DFT results

At the HSEsol level, a (11$\bar{2}$0)-oriented intermetallic Ni$_2$AuSn$_4$ surface (R$\bar{3}$m) (8.4 Å film) shows a density of states within about 0.2 eV of the Fermi level of 0.497 states/eV per atom. According to PBEsol+D3(BJ), the (11-20) surface of Mg7In2 (P-31m) (11.0 Å film) (remark: doubtful) has a density of states within about 0.2 eV of the Fermi level of 0.442 states/eV per atom. At the r²SCAN level, intermetallic Co$_4$Ni (I4/m) shows a density of states within about 0.2 eV of the Fermi level of 0.906 states/eV per atom, a spin polarisation near the Fermi level of -71.68 % and a largest spin moment on one atom of 1.860 μB. According to LDA, the (11$\bar{2}$0) facet of VMo$_2$C$_2$ (vanadium molybdenum carbide) (R$\bar{3}$m) (5.9 Å film) has a density of states within about 0.2 eV of the Fermi level of 0.819 states/eV per atom. At the BLYP level, a (010) film of Ca2Pt2Cd (about 9 Å thick) shows a density of states within about 0.2 eV of the Fermi level of 0.373 states/eV per atom. According to BEEF-vdW, a (010)-oriented intermetallic SrZnSn$_2$ surface (P2$_1$/m) (6.8 Å film) has a density of states within about 0.2 eV of the Fermi level of 0.607 states/eV per atom. At the SG4 level, Y$_3$C$_2$ (yttrium carbide) (P$\bar{3}$m1) shows a density of states within about 0.2 eV of the Fermi level of 0.444 states/eV per atom. According to HSE12s, a (0001)-oriented intermetallic Ti$_3$Mo$_2$ surface (R$\bar{3}$m) (18.3 Å film) has a density of states within about 0.2 eV of the Fermi level of 0.880 states/eV per atom. According to PBEsol, a (10$\bar{1}$0)-oriented intermetallic Hf$_3$Co$_2$Zn$_3$ surface (P$\bar{6}$2m) (11.6 Å film) has a density of states within about 0.2 eV of the Fermi level of 0.744 states/eV per atom. According to r²SCAN, the (010) facet of Mg$_2$Rh$_3$Si (magnesium rhodium silicide) (Cmmm) (12.7 Å film) has a density of states within about 0.2 eV of the Fermi level of 0.330 states/eV per atom. At the HSE06 level, IrCoGe$_2$ (iridium cobalt germanide) (Fm$\bar{3}$m) shows a density of states within about 0.2 eV of the Fermi level of 0.268 states/eV per atom, a spin polarisation near the Fermi level of 20.90 % and a largest spin moment on one atom of 1.787 μB. At the vdW-DF-cx level, a (100)-oriented intermetallic Ti$_4$Fe surface (I4/m) (14.1 Å film) shows a density of states within about 0.2 eV of the Fermi level of 1.258 states/eV per atom. At the HSE06 level, the (10$\bar{1}$0) facet of Cu$_5$Si (copper silicide) (P$\bar{6}$2m) (7.6 Å film) (remark: doubtful) shows a density of states within about 0.2 eV of the Fermi level of 0.307 states/eV per atom. According to HSE06+D3(BJ), HfTa2Te6 (C2/m) has a density of states within about 0.2 eV of the Fermi level of 0.416 states/eV per atom. According to PBEsol, a (110)-oriented intermetallic BaCaZnIn surface (F$\bar{4}$3m) (5.5 Å film) has a density of states within about 0.2 eV of the Fermi level of 0.926 states/eV per atom. At the r²SCAN level, a (100)-oriented intermetallic Y$_5$Sn$_3$ surface (I4/mcm) (11.9 Å film) shows a density of states within about 0.2 eV of the Fermi level of 0.925 states/eV per atom. At the r²SCAN level, a (101)-oriented intermetallic ZrV$_2$Ga$_4$ surface (I4/mmm) (12.0 Å film) shows a density of states within about 0.2 eV of the Fermi level of 0.594 states/eV per atom. At the r²SCAN level, a (101) surface slab of intermetallic TaAu (about 8 Å thick ({221} on the underlying cubic axes)) shows a density of states within about 0.2 eV of the Fermi level of 0.614 states/eV per atom. According to HISS, the (110) surface of In2GeSTe2 (I4mm) (11.8 Å film) (remark: doubtful) has a density of states within about 0.2 eV of the Fermi level of 0.208 states/eV per atom. According to WC, the (100) facet of LaAgSb$_2$ (lanthanum silver antimonide) (P4/nmm) (6.6 Å film) (remark: doubtful) has a density of states within about 0.2 eV of the Fermi level of 0.609 states/eV per atom. At the LDA level, Rh3Ga (Pm-3m) shows a density of states within about 0.2 eV of the Fermi level of 1.102 states/eV per atom, a mean Fermi velocity of 3.033 10⁵ m/s, a shear modulus (Hill average) of 64.62 GPa, a Young's modulus (Hill average) of 179.2 GPa, an elastic constant C11 of 296.8 GPa and an elastic constant C12 of 247.7 GPa. At the r²SCAN level, the (100) facet of Au$_4$In$_2$SnSb (gold indium tin antimonide) (I4/mmm) (8.4 Å film) (remark: doubtful) shows a density of states within about 0.2 eV of the Fermi level of 0.357 states/eV per atom. At the PBEsol level, a (100) surface slab of Sc$_5$HfN$_4$ (scandium hafnium nitride) (about 13 Å thick (on the ordered crystal's own axes), with Bi for the outermost Sc) shows a density of states within about 0.2 eV of the Fermi level of 0.236 states/eV per atom. At the PBEsol level, a (101)-oriented intermetallic NbRh surface (P4/mmm) (6.8 Å film) shows a density of states within about 0.2 eV of the Fermi level of 1.184 states/eV per atom.